amorphous In-Ga-Zn oxide (In:Ga:Zn = 1:3:2), O atom (of a hydroxyl; neighbours Ga at 2.00 Å (which has 5 O), In at 2.38 Å (6 O); H at 0.966 Å; 0.97 Å from the defect) at interstitial H (charge -1; as a hydroxyl; nearest metals Ga at 2.4 Å, Ga at 2.7 Å, Ga at 2.7 Å, In at 2.7 Å and In at 2.8 Å) | HSE06 ΔSCF on r2SCAN geometries (remark: a learned potential made the glass; metals trap two of the electrons, and in HSE06 such forms are almost never as stable as charge +1; without the cell's charged background, about 0.2 eV higher per unit of positive charge) | EB(O 1s) − ⟨EB(O 1s, defect-free film)⟩ 0.41 eV
aqueous conversion of [Ti(C3H2O4)(H2O)4]⁺ (octahedral, doublet, ligand bound by 2 carboxyl O) to [Ti(C3H3O4)(OH)(H2O)4]⁺ (octahedral, doublet, ligand bound by 1 carboxyl O, protonated at carboxyl O), balanced by liquid water; ligand, in any protonation state: malonate | r2SCAN-D4/SMD//B3LYP-D4 with no outer waters (remark: not checked against measurements) | ΔG⦵ at 25 °C 9.9 kJ/mol
amorphous In-Ga oxide (In:Ga = 2:1), Ga atom (bonded to 4 O; 3.61 Å from the defect) (the higher in coupling of 2 such) at an O vacancy holding two H (charge +2; as one H on metal and a hydroxyl; the missing O was bonded to 4 In; nearest metals In at 2.1 Å, In at 2.2 Å, In at 2.5 Å, In at 2.6 Å and Ga at 3.6 Å) | LAK on r2SCAN geometries (remark: such values missed their lab check; a learned potential made the glass) | NQCC C_Q for Ga-71 23.0 MHz
a-GaZnO (Ga:Zn = 1:1), O atom (bonded to 2 Ga and 1 Zn; 2.90 Å from the defect) at interstitial H (charge -1; as a hydroxyl; nearest metals Ga at 2.5 Å, Ga at 2.6 Å, Zn at 2.6 Å, Zn at 2.9 Å and Zn at 3.4 Å) | LAK on r2SCAN geometries (remark: such values missed their lab check; a learned potential made the glass; metals trap two of the electrons; includes a lasting rearrangement of the glass) | ¹⁷O quadrupole coupling constant (C_Q) 4.12 MHz
the fourth transition state in the aqueous cleavage of the Zr-O bond of Zr(OH)3-OZr(OH)3 (a cluster model of ZrO2) by HF, 6 further explicit waters, etchant at 1 mol/L, a path on which the metal first binds the new group; at this point: Zr-O breaks | ωB97M-V/SMD//B3LYP-D4 (remark: the vibrations don't confirm a saddle) | WBI(Zr–O_leaving) 0.04 | partial charge on the central Zr from IAO population analysis 1.82 e | IAO atomic charge on the departing O atom -0.72 e
theta-aluminum(III) oxide, Pd hopping between interstitial positions, path: the lowest for long-range travel along one line, charge 0 | HSE06 (remark: not checked against measurements) | migration energy 0.26 eV | pressure derivative of the migration barrier, dE_m/dP -1.2 Å³ | dE_m/dε for in-plane biaxial strain, (001) plane (ε > 0 in tension) 11 meV/% | change in migration barrier per unit tensile strain, uniaxial stress along [100] -4 meV/%
a-GaZnO (Ga:Zn = 5:1), O atom (neighbours Ga at 1.84 Å (which has 4 O), Ga at 1.86 Å (4 O), Zn at 1.99 Å (4 O)), defect-free quenched configuration #4, spectral broadening 1 eV, measured ZnO peak used as the energy calibration standard | r2SCAN with half a core hole (remark: not checked against measurements; a learned potential made the glass) | O K-edge XAS peak cross-section (1st of 4 peaks) 1.38 Mb | cross section at the 2nd of 4 maxima in the O K-edge NEXAFS 1.33 Mb | peak absorption cross section σ_peak at the oxygen K edge (3rd peak out of 4) 0.52 Mb | σ_abs at the 4th of 4 O K-edge maxima 0.49 Mb
tetragonal barium metatitanate (#99), substitutional Ca impurity at the Ba site | r2SCAN (remark: the perfect host is probably unstable at 0 K) | Bader charge on Ca for defect charge state q = +2 1.64 e | Bader charge on Ca for defect charge state q = 0 1.64 e
reaction 1/2 [ScI3]2(g) + 5/2 SiH3N(CH3)2(g) → ScSi(s) + 5/2 CH3NCH2(g) + 3/2 SiI2(g) + 5 H2(g) | CCSD(T) with measured sublimation enthalpies and rev-vdW-DF2's formation energy of the solid | ΔH(298 K) of reaction 6.70 eV
bare (0001) surface of β-Si3N4, band of the rock of CH3 bonded to C (mixed with the rock of CH3 bonded to N; rock of CH2 bonded to C and N; the highest in wavenumber of 3 such; 2 modes per cell) at the reacting site after the step Hf(NEtMe)4 → Hf(NEtMe)3* + NEtMe*, computational cell 1.5 nm² in area | r2SCAN+rVV10 (remark: such values missed their lab check in r2SCAN+rVV10; the product may have lower forms) | intensity-weighted ⟨ν̃_harm⟩ 1221 cm-1
one Mo adatom on the Ti(0001) surface biaxially compressed by 3% | PBEsol (remark: the same calculation in r2SCAN+rVV10 missed its lab check on metal adatoms; probably depends on the cell's size; the program warned about an electronic state; functionals disagree on its spin; the clean slab's structure differs between functionals) | adatom adsorption energy E_ads (gas-phase atom as zero, negative if bound) -5.840 eV
aluminium nitride (#186), ordered alloy with carbon at a site fraction x = 1/8 on the aluminum sublattice, wurtzite, neutral Al7CN8 cell (Cm), pulled along [0001] with lateral and shear stresses relaxed to zero | RPBE (remark: the cell distorts with no load, and only one orientation of that was followed) | true axial stress σt under 1% tensile strain 2.81 GPa | true axial stress σt under 2.5% tensile strain 7.18 GPa | true axial stress σt under 5% tensile strain 14.4 GPa | true axial stress σt under 7.5% tensile strain 20.9 GPa | true axial stress σt under 8.8% tensile strain 23.3 GPa | true axial stress σt under 10% tensile strain 25.1 GPa
otherwise H-covered diamond(001)-2×1, reaction BH2* → BH* + H* (decomposition of an adsorbed fragment; the group's H moves to a surface C atom that is bonded to its site) at the two atoms of one dimer (C-BH2 and bare C), 1.01 nm² cell | ωB97M-V//r2SCAN+rVV10 (remark: r2SCAN+rVV10 missed its lab check on barriers; other bonds change too; the surface rearranged as it relaxed) | reverse barrier 0.86 eV
gaseous ZrCp2, name: bis(cyclopentadienyl)zirconium | binary-encounter-Bethe (BEB) theory on G0W0 levels//ωB97X-D3(BJ) (remark: not checked against measurements) | total electron-impact ionization cross section at 8 eV 1.65 Å² | total electron-impact ionization cross section at 10 eV 3.49 Å² | total electron-impact ionization cross section at 12 eV 5.67 Å² | total electron-impact ionization cross section at 15 eV 9.54 Å² | total electron-impact ionization cross section at 20 eV 16.0 Å² | total electron-impact ionization cross section at 30 eV 24.7 Å²
formation of SiH3SiH2* and SiH3* from Si3H8* on the Co/Si-terminated (100) facet of CoSi already carrying 13.7 Si adatoms per nm², slab area 1.17 × 10⁻¹⁴ cm² per cell | optB88-vdW//rev-vdW-DF2 (remark: the same calculation in rev-vdW-DF2 missed its lab check on clean surfaces' barriers) | activation energy from the adsorbed reactant 1.11 eV | reverse activation energy relative to the separately adsorbed products 2.36 eV | transition-state level on the energy profile, with the gas-phase reactant as zero 0.42 eV
4H-SiC(0001) with every top-layer Si capped by one OH, reaction O-H* + Si2Cl6 → O-Si(SiCl3)Cl2* + HCl (first ligand exchange; SiCl3 = trichlorosilyl), simulation box cross-sectional area: 0.98 nm2 | transition-state theory on HSE06-D3(BJ)//r2SCAN+rVV10 (remark: r2SCAN+rVV10 missed its lab check on barriers; on the hexagonally stacked one of this polytype's two terraces) | log10 of the number of barrier crossings per second per free site from the gas at 1 Torr and 100 °C -16.7 | log10 of the number of barrier crossings per second per free site from the gas at 1 Torr and 200 °C -13.3 | log10 of the number of barrier crossings per second per free site from the gas at 1 Torr and 300 °C -11.1 | log10 of the number of barrier crossings per second per free site from the gas at 1 Torr and 400 °C -9.6 | log10(kf/s⁻¹) at 100 °C starting from the adsorbed pre-reaction complex -12.0 | log10(kf/s⁻¹) at 200 °C starting from the adsorbed pre-reaction complex -7.1
Pb2ZrTiO6 (R3m), Fe on Zr's site | r2SCAN | unpaired electron count at charge +1 3 | unpaired electron count at charge -1 5 | unpaired electron count at charge -2 4 | Fe site-projected magnetic moment inside the PAW augmentation sphere, defect charge +1 2.42 μB | Fe site-projected magnetic moment inside the PAW augmentation sphere, defect charge -1 4.04 μB | Fe site-projected magnetic moment inside the PAW augmentation sphere, defect charge -2 3.63 μB
monoclinic zirconium(IV) oxide, complex of a substitutional Ge impurity at the Zr site and a substitutional C impurity at the O site, charge -1, spin 1/2, on the O site with 4 Zr at a mean 2.21 Å, about C1 symmetry, nucleus: Ge with 3 O at 1.81 to 1.87 Å and 1 C at 1.91 Å, part of the defect, 1.91 Å from the atom with the most spin | PBEsol on HSE06 geometries (remark: this charge is never the stable one; the isotropic part lacks core polarization) | ⁷³Ge Fermi contact hyperfine interaction 29.3 MHz | ⁷³Ge anisotropic hf coupling A_aniso (A∥ = A_iso + 2A_aniso) -0.67 MHz
interstitial H in the near-interface region of the Al2O3/As-terminated GaAs(001) system, 3.5 Å into the amorphous Al2O3 from interface 2, the lower As-terminated (001) face of GaAs against Al2O3, bonded to 1 O at charge +1, bonded to 1 Al at charge -1 | r2SCAN (remark: one site in one model; shallow levels aren't counted; its depth differs with its charge) | stable charge state across the GaAs band gap -1 e
the gas-phase dissociative electron attachment e⁻ + La(NH2)(NEtMe)2 → La(NEtMe)2⁻ + NH2 | B2GP-PLYP-D3(BJ)//ωB97X-D3(BJ) (remark: not checked against measurements) | thermochemical threshold at 0 K 3.44 eV
hydroxylated m-HfO2(001) at a bridging OH coverage of 7.6 nm⁻², Cl atom (in CH3AlCl; bonded to Al, and to Hf of the surface; accepting an H bond from O) of the adsorbed product of the step O-H* + AlMe2Cl → O-AlMeCl* + CH4, at a coverage of 0.95/nm² | PBEsol ΔSCF on r2SCAN+rVV10 geometries (remark: its lab check passed, but had no case like this; the product may have lower forms) | Cl 2p3/2 BE (vs. E_vac of the adsorbate-free surface, one-point calibration to experiment) 203.66 eV
reaction Ir(C2H4)(acac)* → Ir(acac)* + C2H4* on Ir(100), acac: acetylacetonate | rev-vdW-DF2 (remark: this method missed its lab check) | activation energy from the adsorbed reactant 1.31 eV
amorphous 2:3:1 indium-gallium-zinc oxide, Zn atom (bonded to 4 O; 3.03 Å from the defect) at an O vacancy holding one H (charge +1; as H on metal; the missing O was bonded to 2 In and 1 Ga; nearest metals Ga at 1.9 Å, In at 1.9 Å, In at 2.5 Å, Ga at 2.9 Å and Zn at 3.0 Å) | r2SCAN (remark: such values missed their lab check; a learned potential made the glass; the sign means little, as η is near 1) | C_Q(⁶⁷Zn) -22.7 MHz | electric field gradient asymmetry parameter 0.94
gas-phase formation of Ta(CH3)2Cl3 and CH4 from Ta(CH3)3Cl2 and HCl by protonolysis | CCSD(T)//ωB97X-D3(BJ) (remark: the same calculation in ωB97M-V missed its lab check on activation energies; its basis overbinds saddles with such heavy atoms, so the barrier is probably too low) | singlet TS enthalpy relative to isolated reactants (T = 298 K) 29.1 kJ/mol
(0001)-oriented wurtzite-type Zn0.67Mg0.33O between Ti-terminated TiB2(0001) electrodes at zero bias, 8 cation planes thick, ordered alloy with zigzag chains of the rarer cation, AlB2-type TiB2 strained to fit the film, single domain, at the interface that the polarization points toward | r2SCAN+rVV10 (remark: not checked against measurements; the electrode is strained by up to 7.3%; an interface reacted; the film reconstructed here) | area-normalised count of contacts from film oxygen to electrode titanium 33.0 per nm² | minimum O(film)–Ti(electrode) interatomic distance d_min 2.02 angstrom | ⟨d⟩ of O(film)–Ti(electrode) contacts 2.05 angstrom | area-normalised count of contacts from film magnesium to electrode titanium 11.0 per nm² | minimum Mg(film)–Ti(electrode) interatomic distance d_min 2.99 angstrom | ⟨d⟩ of Mg(film)–Ti(electrode) contacts 3.01 angstrom
zinc-blende InP (F-43m), Sn on In's site next to a vacancy of P, charge +1, spin 1/2, about Cs symmetry, nucleus: In with 3 P at 2.55 to 2.58 Å, with the most spin, mean of 2 alike | HSE06 (remark: this charge is never the stable one; the isotropic part lacks core polarization) | ¹¹⁵In hyperfine A-tensor eigenvalue with the smallest absolute value 799 MHz | principal ¹¹⁵In hyperfine coupling constant of intermediate magnitude 806 MHz | A(¹¹⁵In) principal value (largest in magnitude) 952 MHz
bare tetragonal SrTiO3(001), SrO-ended, ordered monolayer of the phosphonic acid C18H39O3P (R-PO(OH)2 → RPO3H* + H*, R = octadecyl, H* on a surface anion), 4.95 molecules/nm², 3 per cell | rev-vdW-DF2 | gauche defect count of the molecular tails 0 per cell | number of adsorbate–surface bonds averaged over the molecules 3.67 per molecule | average O–Sr bond length (molecule–surface) 2.71 angstrom
diamond-cubic Ge (Fd-3m), P on Ge's site next to a vacancy of Ge, at the measured lattice, charge -2, spin 1/2, about Cs symmetry | HSE06 (remark: probably depends on the cell's size; sensitive to the k-mesh) | total spin-up minus spin-down population of the Ge atoms 0.99 electrons | total spin-up minus spin-down population of the P atoms 0.01 electrons
monoclinic HfO2(001) slab supported on non-crystalline SiO2, O atom (bonded to 3 Si at 1.79 to 1.84 Å; 3.9 Å from the defect's centre; 4.8 Å into the amorphous SiO2 from the other interface) at an O vacancy (charge +2; 6.2 Å into the amorphous SiO2 from the interface) in a stack | r2SCAN ΔSCF on HSE06 geometries (remark: atoms' shifts narrowly missed their lab check; one small model of the interface; includes a wider rearrangement of the stack; not converged with the cell's size) | O 1s core-level shift relative to the same atom in the defect-free structure 2.40 eV
clean Ru(0001) surface, band of the antisymmetric N-C stretch of CH3 bonded to N (mixed with the rock of CH3 bonded to N; the 3rd highest in wavenumber of 3 such; 2 modes per cell) at the reacting site after the step Ti(NMe2)4 → Ti(NMe2)3* + NMe2*, computational cell 1.0 nm² in area | rev-vdW-DF2 (remark: such values missed their lab check in r2SCAN+rVV10; the product may have lower forms) | intensity-weighted ⟨ν̃_harm⟩ 1007 cm-1
a-InGaO (In:Ga = 1:1), In atom (bonded to 6 O; 3.64 Å from the defect) at an O vacancy holding two H (charge +2; as one H on metal and a hydroxyl; the missing O was bonded to 3 In and 1 Ga; nearest metals In at 2.0 Å, In at 2.2 Å, Ga at 2.4 Å, In at 2.8 Å and In at 3.8 Å) | r2SCAN (remark: not checked against measurements; a learned potential made the glass; without the cell's charged background, about 0.2 eV higher per unit of positive charge; with the core hole its sign may differ) | initial-state In 1s core-level shift (CLS) from the mean In binding energy in the defect-free film 0.57 eV | initial-state ΔBE(In 1s) vs. the same atom without the defect 0.36 eV
amorphous 1:3:6 indium-gallium-zinc oxide, Ga atom (bonded to 4 O; 2.78 Å from the defect) at an O vacancy (charge +2; the missing O was bonded to 1 Ga and 2 Zn; nearest metals Zn at 1.8 Å, Ga at 2.4 Å, Zn at 2.5 Å, Zn at 2.7 Å and Ga at 2.8 Å) | LAK on r2SCAN geometries (remark: such values missed their lab check; a learned potential made the glass; includes a lasting rearrangement of the glass) | NQCC C_Q for Ga-71 11.8 MHz